1. Zr2TaGe6 in C222, (001) surface, 6.9 Å film: HISS electronic density of states near the Fermi level (within about 0.2 eV) 0.500 states/eV per atom
2. monoclinic AgInSn3 in C2/m, (001) slab, film 5.8 angstroms in thickness: LDA (remark: doubtful: it includes the strain energy of another functional's geometry) surface energy per unit area 0.45 J/m2
3. Ba2In2O5 in Pmm2, neutral H interstitial, 36-atom cell: PBEsol M_tot per cell 0.926 μB, maximum local spin moment 0.125 μB
4. monoclinic Cd3SeTe2 in Cc: SOGGA (remark: doubtful: it includes the strain energy of another functional's geometry) heat of formation -0.38 eV per atom
5. orthorhombic AsIn2P in Pmc21, (010) slab, film 7.3 angstroms in thickness: HLE17 CBM depth below vacuum 4.81 eV
6. monoclinic AlAs5B2Ga2 in Cm, carbon on the boron site (CB) (site 1 of 2), 1-in-12 replacement: r2SCAN (remark: doubtful) energy of substitution 2.94 eV
7. MnSn2SbO8 in Cmmm, Al substituting for Sn, 1 in 4: HSE06 electronic density of states near the Fermi level (within about 0.4 eV) 0.000 states/eV per atom, M_tot per cell 7 μB, maximum local spin moment 3.516 μB
8. rhombohedral HfLi2O6Te in R3, nitrogen on the oxygen site (NO) (4-fold site), 1-in-24 replacement: r2SCAN M_tot per cell 1 μB, maximum local spin moment 0.703 μB